First-principles data

β-FeSi2, holes by r²SCAN + SOC (remark: The undoped crystal's own electrons and holes change the coefficient by 10 μV/K or more up to 10¹⁹ per cm³ at 900 K, and the second set's often at heavier doping and lower temperature too. Those values hang on the gap, and on giving electrons and holes the same relaxation time. HSE06 gives these bands a gap of 1.60 eV) → Seebeck coefficient α for a doping density of 1e+18/cm³ at 600 K 625 uV/K, Seebeck coefficient α for a doping density of 1e+19/cm³ at 600 K 431 uV/K, Seebeck coefficient α for a doping density of 1e+20/cm³ at 600 K 257 uV/K, Seebeck coefficient α for a doping density of 1e+21/cm³ at 600 K 122 uV/K
SrBi2O6 (P6_3/mcm, No. 193), conduction electrons by r²SCAN + SOC → Seebeck coefficient α for a doping density of 1e+18/cm³ at 600 K -482 uV/K, Seebeck coefficient α for a doping density of 1e+19/cm³ at 600 K -287 uV/K, Seebeck coefficient α for a doping density of 1e+20/cm³ at 600 K -120 uV/K
RbSb4F13 (I4/m, No. 87), holes by r²SCAN + SOC (remark: The holes are so heavy that they may hop rather than move in bands, which the calculation assumes) → Seebeck coefficient α for a doping density of 1e+18/cm³ at 600 K 813 uV/K, Seebeck coefficient α for a doping density of 1e+19/cm³ at 600 K 615 uV/K, Seebeck coefficient α for a doping density of 1e+20/cm³ at 600 K 417 uV/K, Seebeck coefficient α for a doping density of 1e+21/cm³ at 600 K 220 uV/K
Ba2GaHP4O14 (P-1), electrons by HSE06 + SOC → Seebeck coefficient α for a doping density of 1e+18/cm³ at 600 K -492 uV/K, Seebeck coefficient α for a doping density of 1e+19/cm³ at 600 K -297 uV/K, Seebeck coefficient α for a doping density of 1e+20/cm³ at 600 K -123 uV/K
BaAs3 (C2/m), electrons by r²SCAN + SOC (remark: The undoped crystal's own electrons and holes change the coefficient by 10 μV/K or more up to 10²⁰ per cm³ at 300 K, up to 10²⁰ at 600 K and up to 10²⁰ at 900 K, and the second set's often at heavier doping and lower temperature too. Those values, of which some even have their sign reversed, hang on the overlap, and on giving electrons and holes the same relaxation time. r2SCAN can close a real gap) → Seebeck coefficient α for a doping density of 1e+18/cm³ at 600 K -3 uV/K, Seebeck coefficient α for a doping density of 1e+19/cm³ at 600 K -7 uV/K, Seebeck coefficient α for a doping density of 1e+20/cm³ at 600 K -39 uV/K, Seebeck coefficient α for a doping density of 1e+21/cm³ at 600 K -67 uV/K
HoMgIn (P-62m, No. 189), holes by HSE → Seebeck coefficient α for a doping density of 1e+18/cm³ at 600 K -22 uV/K, Seebeck coefficient α for a doping density of 1e+19/cm³ at 600 K -22 uV/K, Seebeck coefficient α for a doping density of 1e+20/cm³ at 600 K -21 uV/K, Seebeck coefficient α for a doping density of 1e+21/cm³ at 600 K 21 uV/K
YSc(BO3)2 (R-3, No. 148), conduction electrons by HSE06 + SOC → Seebeck coefficient α for a doping density of 1e+18/cm³ at 600 K -731 uV/K, Seebeck coefficient α for a doping density of 1e+19/cm³ at 600 K -532 uV/K, Seebeck coefficient α for a doping density of 1e+20/cm³ at 600 K -336 uV/K, Seebeck coefficient α for a doping density of 1e+21/cm³ at 600 K -151 uV/K
BeCdSn2P4 (I-4, No. 82), holes by HSE06 + SOC → Seebeck coefficient α for a doping density of 1e+18/cm³ at 600 K 582 uV/K, Seebeck coefficient α for a doping density of 1e+19/cm³ at 600 K 386 uV/K, Seebeck coefficient α for a doping density of 1e+20/cm³ at 600 K 207 uV/K, Seebeck coefficient α for a doping density of 1e+21/cm³ at 600 K 86 uV/K
LiYCu2P2 (P-3m1, No. 164), conduction electrons by r²SCAN + SOC (remark: The undoped crystal's own electrons and holes change the coefficient by 10 μV/K or more up to 10²⁰ per cm³ at 300 K, up to 10²¹ at 600 K and up to 10²¹ at 900 K, and the second set's often at heavier doping and lower temperature too. Those values hang on the overlap, and on giving electrons and holes the same relaxation time. r2SCAN can close a real gap. HSE06 gives these bands no gap) → Seebeck coefficient α for a doping density of 1e+18/cm³ at 600 K -13 uV/K, Seebeck coefficient α for a doping density of 1e+19/cm³ at 600 K -13 uV/K, Seebeck coefficient α for a doping density of 1e+20/cm³ at 600 K -15 uV/K, Seebeck coefficient α for a doping density of 1e+21/cm³ at 600 K -24 uV/K
Ag2O3 (Fdd2, No. 43), conduction electrons by HSE06 + SOC → Seebeck coefficient α for a doping density of 1e+18/cm³ at 600 K -669 uV/K, Seebeck coefficient α for a doping density of 1e+19/cm³ at 600 K -471 uV/K, Seebeck coefficient α for a doping density of 1e+20/cm³ at 600 K -277 uV/K, Seebeck coefficient α for a doping density of 1e+21/cm³ at 600 K -104 uV/K
Pb2TeO5 (C2/c, No. 15), conduction electrons by r²SCAN + SOC → Seebeck coefficient α for a doping density of 1e+18/cm³ at 600 K -556 uV/K, Seebeck coefficient α for a doping density of 1e+19/cm³ at 600 K -359 uV/K, Seebeck coefficient α for a doping density of 1e+20/cm³ at 600 K -178 uV/K, Seebeck coefficient α for a doping density of 1e+21/cm³ at 600 K -73 uV/K
Ba6Ge2NF (P2_1/c, No. 14), holes by r²SCAN + SOC (remark: The undoped crystal's own electrons and holes change the coefficient by 10 μV/K or more up to 10¹⁸ per cm³ at 600 K and up to 10¹⁹ at 900 K, and the second set's often at heavier doping and lower temperature too. Those values hang on the gap, and on giving electrons and holes the same relaxation time. r2SCAN usually makes a gap too narrow. HSE06 gives these bands a gap of 0.78 eV) → Seebeck coefficient α for a doping density of 1e+18/cm³ at 600 K 545 uV/K, Seebeck coefficient α for a doping density of 1e+19/cm³ at 600 K 498 uV/K, Seebeck coefficient α for a doping density of 1e+20/cm³ at 600 K 305 uV/K, Seebeck coefficient α for a doping density of 1e+21/cm³ at 600 K 125 uV/K
Cs3ZnCl5 (I4/mcm, No. 140), conduction electrons by r²SCAN + SOC → Seebeck coefficient α for a doping density of 1e+18/cm³ at 600 K -484 uV/K, Seebeck coefficient α for a doping density of 1e+19/cm³ at 600 K -289 uV/K, Seebeck coefficient α for a doping density of 1e+20/cm³ at 600 K -118 uV/K
CsPrS2 (R-3m, No. 166), holes by HSE → Seebeck coefficient α for a doping density of 1e+18/cm³ at 600 K 719 uV/K, Seebeck coefficient α for a doping density of 1e+19/cm³ at 600 K 521 uV/K, Seebeck coefficient α for a doping density of 1e+20/cm³ at 600 K 328 uV/K, Seebeck coefficient α for a doping density of 1e+21/cm³ at 600 K 165 uV/K
nitratine (NaNO3) (R-3c, No. 167), holes by r²SCAN + SOC (remark: The holes are so heavy that they may hop rather than move in bands, which the calculation assumes) → Seebeck coefficient α for a doping density of 1e+18/cm³ at 600 K 912 uV/K, Seebeck coefficient α for a doping density of 1e+19/cm³ at 600 K 714 uV/K, Seebeck coefficient α for a doping density of 1e+20/cm³ at 600 K 515 uV/K, Seebeck coefficient α for a doping density of 1e+21/cm³ at 600 K 315 uV/K
SrCa5Se6 (C2/m), holes by r²SCAN + SOC → Seebeck coefficient α for a doping density of 1e+18/cm³ at 600 K 583 uV/K, Seebeck coefficient α for a doping density of 1e+19/cm³ at 600 K 386 uV/K, Seebeck coefficient α for a doping density of 1e+20/cm³ at 600 K 198 uV/K, Seebeck coefficient α for a doping density of 1e+21/cm³ at 600 K 71 uV/K
AgZnGaS3 (Cm, No. 8), conduction electrons by r²SCAN + SOC → Seebeck coefficient α for a doping density of 1e+18/cm³ at 600 K -377 uV/K, Seebeck coefficient α for a doping density of 1e+19/cm³ at 600 K -190 uV/K, Seebeck coefficient α for a doping density of 1e+20/cm³ at 600 K -63 uV/K
Tl2SnCl6 (Fm-3m, No. 225), conduction electrons by r²SCAN + SOC → Seebeck coefficient α for a doping density of 1e+18/cm³ at 600 K -481 uV/K, Seebeck coefficient α for a doping density of 1e+19/cm³ at 600 K -286 uV/K, Seebeck coefficient α for a doping density of 1e+20/cm³ at 600 K -116 uV/K
La5GaSe8 (I-4, No. 82), holes by HSE06 + SOC → Seebeck coefficient α for a doping density of 1e+18/cm³ at 600 K 626 uV/K, Seebeck coefficient α for a doping density of 1e+19/cm³ at 600 K 428 uV/K, Seebeck coefficient α for a doping density of 1e+20/cm³ at 600 K 234 uV/K, Seebeck coefficient α for a doping density of 1e+21/cm³ at 600 K 65 uV/K
YSeS (Immm, No. 71), holes by HSE06 + SOC → Seebeck coefficient α for a doping density of 1e+18/cm³ at 600 K 675 uV/K, Seebeck coefficient α for a doping density of 1e+19/cm³ at 600 K 477 uV/K, Seebeck coefficient α for a doping density of 1e+20/cm³ at 600 K 282 uV/K, Seebeck coefficient α for a doping density of 1e+21/cm³ at 600 K 105 uV/K
Ag2MgP2S6 (C2/c, No. 15), holes by HSE06 + SOC → Seebeck coefficient α for a doping density of 1e+18/cm³ at 600 K 715 uV/K, Seebeck coefficient α for a doping density of 1e+19/cm³ at 600 K 517 uV/K, Seebeck coefficient α for a doping density of 1e+20/cm³ at 600 K 323 uV/K, Seebeck coefficient α for a doping density of 1e+21/cm³ at 600 K 150 uV/K
tetragonal Al2S3, holes by HSE06 + SOC → Seebeck coefficient α for a doping density of 1e+18/cm³ at 600 K 678 uV/K, Seebeck coefficient α for a doping density of 1e+19/cm³ at 600 K 479 uV/K, Seebeck coefficient α for a doping density of 1e+20/cm³ at 600 K 280 uV/K, Seebeck coefficient α for a doping density of 1e+21/cm³ at 600 K 71 uV/K
NaY(PO4)F (C2/m, No. 12), conduction electrons by r²SCAN + SOC → Seebeck coefficient α for a doping density of 1e+18/cm³ at 600 K -502 uV/K, Seebeck coefficient α for a doping density of 1e+19/cm³ at 600 K -306 uV/K, Seebeck coefficient α for a doping density of 1e+20/cm³ at 600 K -131 uV/K, Seebeck coefficient α for a doping density of 1e+21/cm³ at 600 K -41 uV/K
Sc4Ti3O12 (P1), holes by r²SCAN + SOC → Seebeck coefficient α for a doping density of 1e+18/cm³ at 600 K 794 uV/K, Seebeck coefficient α for a doping density of 1e+19/cm³ at 600 K 596 uV/K, Seebeck coefficient α for a doping density of 1e+20/cm³ at 600 K 398 uV/K, Seebeck coefficient α for a doping density of 1e+21/cm³ at 600 K 202 uV/K
KMg(NH)(NH2) (Pnma, No. 62), conduction electrons by HSE06 + SOC → Seebeck coefficient α for a doping density of 1e+18/cm³ at 600 K -473 uV/K, Seebeck coefficient α for a doping density of 1e+19/cm³ at 600 K -279 uV/K, Seebeck coefficient α for a doping density of 1e+20/cm³ at 600 K -110 uV/K
NaCl-type KI, holes by HSE06 + SOC → Seebeck coefficient α for a doping density of 1e+18/cm³ at 600 K 702 uV/K, Seebeck coefficient α for a doping density of 1e+19/cm³ at 600 K 504 uV/K, Seebeck coefficient α for a doping density of 1e+20/cm³ at 600 K 309 uV/K, Seebeck coefficient α for a doping density of 1e+21/cm³ at 600 K 135 uV/K
Ge2As2Te5 (P-3m1, No. 164), holes by r²SCAN + SOC (remark: The undoped crystal's own electrons and holes change the coefficient by 10 μV/K or more up to 10¹⁸ per cm³ at 300 K, up to 10¹⁹ at 600 K and up to 10²⁰ at 900 K, and the second set's often at heavier doping and lower temperature too. Those values hang on the gap, and on giving electrons and holes the same relaxation time. r2SCAN usually makes a gap too narrow. HSE06 gives these bands a gap of 0.37 eV) → Seebeck coefficient α for a doping density of 1e+18/cm³ at 600 K 47 uV/K, Seebeck coefficient α for a doping density of 1e+19/cm³ at 600 K 176 uV/K, Seebeck coefficient α for a doping density of 1e+20/cm³ at 600 K 228 uV/K, Seebeck coefficient α for a doping density of 1e+21/cm³ at 600 K 73 uV/K
Ge(TeO3)2 (P2_1/c, No. 14), conduction electrons by HSE06 + SOC → Seebeck coefficient α for a doping density of 1e+18/cm³ at 600 K -748 uV/K, Seebeck coefficient α for a doping density of 1e+19/cm³ at 600 K -550 uV/K, Seebeck coefficient α for a doping density of 1e+20/cm³ at 600 K -352 uV/K, Seebeck coefficient α for a doping density of 1e+21/cm³ at 600 K -154 uV/K
AlF3 (Pm-3m, No. 221), conduction electrons by r²SCAN + SOC → Seebeck coefficient α for a doping density of 1e+18/cm³ at 600 K -510 uV/K, Seebeck coefficient α for a doping density of 1e+19/cm³ at 600 K -314 uV/K, Seebeck coefficient α for a doping density of 1e+20/cm³ at 600 K -136 uV/K
galena (PbS), conduction electrons by HSE06 + SOC → Seebeck coefficient α for a doping density of 1e+18/cm³ at 600 K -217 uV/K, Seebeck coefficient α for a doping density of 1e+19/cm³ at 600 K -233 uV/K, Seebeck coefficient α for a doping density of 1e+20/cm³ at 600 K -102 uV/K
MgGa2SnAs4 (I-42m, No. 121), holes by HSE06 + SOC → Seebeck coefficient α for a doping density of 1e+18/cm³ at 600 K 568 uV/K, Seebeck coefficient α for a doping density of 1e+19/cm³ at 600 K 372 uV/K, Seebeck coefficient α for a doping density of 1e+20/cm³ at 600 K 194 uV/K, Seebeck coefficient α for a doping density of 1e+21/cm³ at 600 K 81 uV/K
ScSbSe3 (R3m), holes by HSE06 + SOC → Seebeck coefficient α for a doping density of 1e+18/cm³ at 600 K 525 uV/K, Seebeck coefficient α for a doping density of 1e+19/cm³ at 600 K 329 uV/K, Seebeck coefficient α for a doping density of 1e+20/cm³ at 600 K 152 uV/K, Seebeck coefficient α for a doping density of 1e+21/cm³ at 600 K 38 uV/K